DFT results

## free-standing (100) slab of polar orthorhombic (Pca21) HfO2 with 3 cation layers, polar axis along c, clean surfaces
r²SCAN+rVV10 results
remark: not checked against measurements; it may have no barrier to the lower form; only metastable
cation Bader charge averaged over cation layer 1 on both sides (layer 1 = outermost): 2.57 e
cation Bader charge averaged over cation layer 2 on both sides (layer 1 = outermost): 2.64 e

## a free-standing (101) film of 8 cation layers cut from polar orthorhombic (Pca21) ZrO2, polar axis c, in-plane lattice relaxed, with areas as cut, bare, faces named by its polarization as cut
r²SCAN+rVV10 results
remark: not checked against measurements; the film left that phase as it relaxed, and what it became depends on the search
mean cation Bader charge Q_B in cation layer 1 from the positively polarised surface: 2.60 e
mean cation Bader charge Q_B in cation layer 2 from the positively polarised surface: 2.65 e
mean cation Bader charge Q_B in cation layer 3 from the positively polarised surface: 2.66 e
mean cation Bader charge Q_B in cation layer 4 from the positively polarised surface: 2.69 e
mean cation Bader charge Q_B in cation layer 5 from the positively polarised surface: 2.67 e
mean cation Bader charge Q_B in cation layer 6 from the positively polarised surface: 2.69 e

## free-standing (001) slab of tetragonal (P42/nmc) Hf0.5Zr0.5O2 with 6 cation layers, planes indexed in a 3.6 × 3.6 × 5.2 Å lattice, alternating hafnium and zirconium planes, 2 F replacing oxygen at each of 2 site(s) per 26 Å² per face
r²SCAN+rVV10 results
remark: not checked against measurements; the film left that phase as it relaxed, and what it became depends on the search
cation Bader charge averaged over cation layer 1 on both sides (layer 1 = outermost): 2.79 e
cation Bader charge averaged over cation layer 2 on both sides (layer 1 = outermost): 2.68 e
cation Bader charge averaged over cation layer 3 on both sides (layer 1 = outermost): 2.68 e